TlScP2Se7 in C2 by r²SCAN + spin-orbit coupling → spin splitting ΔEVB 51 meV, conduction-band spin splitting 25 meV
InPdTi2 in P21/m, #11 by r2SCAN meta-GGA → Drude plasma frequency 3.22 eV, Fermi-surface rms average of vF 3.57 ×10⁵ m/s, resistivity–mean free path product (ρλ) 18.1 ×10⁻¹⁶ Ω m², minimum unscreened plasma frequency 2.06 eV, highest plasma frequency ωp in any direction 4.40 eV, figure of merit ρλ along the optimal transport axis 10.3 ×10⁻¹⁶ Ω m²
Sr3GeCl2 in Immm by r²SCAN+rVV10 shifted to the HSE06 gap → refractive index along the a axis at 589 nm 1.97, b-axis refractive index at 589 nm 3.00, index of refraction along c at a wavelength of 589 nm 3.10
C28H26N4O8 in P-1, #2 by r²SCAN+rVV10 → me* (DOS) 11 m_e, 300 K effective density of conduction-band states NC 9.4e+20 cm⁻³, energy of the next conduction band above the lowest one 0.01 eV, mh 21 m_e, density-of-states mass md* for holes 9.0 m_e, Nv at 300 K 6.8e+20 cm⁻³
MnF4 in Cmce, #64 by HSE06 hybrid DFT → computed smallest direct gap 3.16 eV
Na2Cr2NpS6 in C2/m by r2SCAN meta-GGA → B/G ratio 1.65, longitudinal speed of sound 4.43 km/s, transverse wave speed cT 2.56 km/s, mean sound velocity vm 2.85 km/s, Debye temperature (ΘD) 307 K, minimum lattice thermal conductivity 0.70 W m⁻¹ K⁻¹
C8H10N4 in P21/c, #14 by r²SCAN+rVV10 → computed smallest direct gap 3.14 eV
KFeGaF6 in C2/c by r²SCAN+U → main component Vzz of the EFG tensor at Ga 1.12 ×10²¹ V/m², asymmetry parameter of the electric field gradient at Ga 0.14, Ga quadrupolar coupling constant CQ (absolute value) 4.61 MHz, Ga NQR frequency ν_NQR (highest line) 2.31 MHz